Simulation summary

Fm-3m VH2(111) on P21/c ZnAs2(010) by r2SCAN+rVV10 (remark: this method failed a lab check: work of separation) → work of separation 0.683 J/m²
HgCa2(201) surface (Pnma) by r2SCAN → work function 2.78 eV
film of LaCu2(10-11) (P6/mmm) on CsF(100) (Fm-3m) by r2SCAN+rVV10 → shortest distance across 2.37 Å, interface dipole 2.43 eV
SnO2(100) (P42/mnm) grown on Si2N2O(110) (Cmc21) by r2SCAN+rVV10 with HSE06 band edges → valence offset (film less substrate) -1.12 eV, conduction offset (film less substrate) -4.91 eV